Computed values

Q: What does r2SCAN give for the (041) surface of Rh5Ga2As (Pbam)?
A: The E_vac − E_F is 4.80 eV.

Q: What does r2SCAN give for the (210) surface of PrPdSn (Pnma, orthorhombic)?
A: The E_vac − E_F is 3.41 eV.

Task: estimate the r2SCAN result for the (111) surface of Y2ScRu (Pnma).
Answer: E_vac − E_F 2.88 eV

Q: What does r2SCAN give for the (10-11) surface of trigonal strontium digermanide?
A: The E_vac − E_F is 3.39 eV.

Q: What does r2SCAN give for the (0001) surface of Sn4As3 (R-3m, rhombohedral)?
A: The E_vac − E_F is 4.59 eV.

Q: What does PBEsol give for the (107) surface of Ta3W2 (I4/mmm)?
A: The E_vac − E_F is 4.52 eV.

Task: estimate the r²SCAN+rVV10 result for the (0001) surface of HgSb2 (P-3m1).
Answer: E_vac − E_F 4.20 eV

Q: What does r2SCAN give for the (114) surface of TaW3 (Immm)?
A: The E_vac − E_F is 4.38 eV.

Q: What does r2SCAN give for the (001) surface of Sr2GaN (Pnma, orthorhombic)?
A: The E_vac − E_F is 2.19 eV.

Task: estimate the r²SCAN+rVV10 result for the (001) surface of RbAu2Bi4 (P42/mnm, tetragonal).
Answer: E_vac − E_F 3.67 eV

Measurements on Co (fcc, Fm-3m) find a work function of 5 eV.
Q: What does r2SCAN give for the (211) surface of cobalt metal (Fm-3m, cubic)?
A: The E_vac − E_F is 4.61 eV.

Q: What does r2SCAN give for the (212) surface of Hf7N8 (P-1, triclinic)?
A: The E_vac − E_F is 2.19 eV.

Q: What does r2SCAN give for the (112) surface of Ru3AuAl4 (Pmmm, orthorhombic)?
A: The E_vac − E_F is 4.80 eV.

Task: estimate the r2SCAN result for the (110) surface of CaNiAs (I41md, tetragonal) (no spin).
Answer: E_vac − E_F 3.73 eV

Q: What does r2SCAN give for the (211) surface of Ti5GaSb2 (I4/mcm, tetragonal)?
A: The E_vac − E_F is 3.37 eV.

Task: estimate the r2SCAN result for the (211) surface of filled β-Mn-type Mo3Re2C.
Answer: E_vac − E_F 4.27 eV

Task: estimate the r2SCAN result for the (121) surface of CaPd5Ge2 (Immm, orthorhombic).
Answer: E_vac − E_F 4.39 eV

Q: What does r2SCAN give for the (20-1) surface of Th5Rh2 (C2/c, monoclinic)?
A: The E_vac − E_F is 3.29 eV.

Q: What does r2SCAN give for the (10-14) surface of YHf2N3 (P63/mmc, hexagonal)?
A: The E_vac − E_F is 3.29 eV.

Task: estimate the r²SCAN+rVV10 result for the (10-11) surface of CaAl5 (P6/mmm, hexagonal).
Answer: E_vac − E_F 4.17 eV

Task: estimate the r2SCAN result for the (31-2) surface of Sc4Se3S2 (C2/m, monoclinic).
Answer: E_vac − E_F 3.42 eV

Q: What does r2SCAN give for the (102) surface of VPt (P4/mmm)?
A: The E_vac − E_F is 4.37 eV.

Task: estimate the r2SCAN result for the (010) surface of SrPdTl2 (Cmcm, orthorhombic).
Answer: E_vac − E_F 2.78 eV

Q: What does r2SCAN give for the (11-20) surface of Ba3MoN3 (P63/m, hexagonal)?
A: The E_vac − E_F is 1.92 eV.

Q: What does r²SCAN+rVV10 give for the (010) surface of Ba4Cu (Cmce, orthorhombic)?
A: The E_vac − E_F is 2.42 eV.

Task: estimate the r2SCAN result for the (103) surface of NiRh3Zn4 (P4/mmm, tetragonal) (no spin).
Answer: E_vac − E_F 4.63 eV

When Ge (Fd-3m) is measured, the work function is 4.5 eV (contact potential).
Q: What does LDA give for the (211) surface of germanium?
A: The E_vac − E_F is 4.75 eV.

Task: estimate the PBEsol result for the (131) surface of NbRe (Cmmm, orthorhombic).
Answer: E_vac − E_F 4.11 eV

Q: What does r2SCAN give for the (112) surface of dicobalt boride (I4/mcm, tetragonal)?
A: The E_vac − E_F is 4.46 eV.

Q: What does r2SCAN give for the (211) surface of L21 Ni2TaGa (no spin)?
A: The E_vac − E_F is 4.44 eV.

Task: estimate the r2SCAN result for the (210) surface of A15 V3Ge.
Answer: E_vac − E_F 4.22 eV

Q: What does r2SCAN give for the (112) surface of W2FeB2 (Immm, orthorhombic)?
A: The E_vac − E_F is 4.92 eV.